Q: What does r²SCAN give for SrHgS2 [Pnma]?
A: The elastic shear modulus is 17 GPa and the Young modulus is 43 GPa.